DFT results

[DFT-r2SCAN] ZrNiAuAl, slab cut parallel to the (10-10) plane, approx. thickness 11 Å, Pd instead of the outermost Au: work function = 3.7 eV